Calculated properties

crystal & symmetry & case & functional & remark & result \\
\hline
MoRu$_{6}$V & Amm2, orthorhombic & - & HSE06 & - & density of states within about 0.4 eV of the Fermi level 0.923 states/eV per atom \\
Te$_{4}$V & P4/nbm, tetragonal & two-dimensional (2D) nanosheet, number of layers: 1 & rVV10 & - & magnetic moment 0.23 μB per atom \\
Mg$_{4}$Sn$_{3}$ & Immm, orthorhombic & neutral tin-on-magnesium antisite defect ($\mathrm{Sn_{Mg}}$) (next to 7 Mg and 5 Sn), 35-atom supercell, Mg-rich conditions & TM & doubtful: it includes the strain energy of another functional's geometry & formation energy 0.47 eV \\
Ge$_{3}$Se$_{12}$SiSn$_{2}$ & P1, triclinic & - & r2SCAN & - & electron effective mass 0.35 electron masses \\
AgPtZr$_{4}$ & P4/mmm, tetragonal & neutral platinum-on-silver antisite defect ($\mathrm{Pt_{Ag}}$), pure-element reservoirs, 24-atom supercell & r2SCAN+SOC & - & formation energy -1.83 eV \\
CGa$_{2}$Ru$_{2}$Y & P4/mmm, tetragonal & neutral yttrium-on-ruthenium antisite defect ($\mathrm{Y_{Ru}}$), pure-element reservoirs, 24-atom supercell & SevenNet-0 (machine-learned potential) & - & formation energy 1.03 eV \\
SbSe2 & - & Te substituting for Se (3-fold site) in a sheet, 1 in 48 & r2SCAN & - & ionization energy 5.21 eV \\
Al8N7P & Cm & neutral N vacancy (site 6 of 7), 32-atom cell & r2SCAN & - & mean outward shift of the defect site's first shell of neighbours 0.040 Å; largest shift of a host atom 0.237 Å \\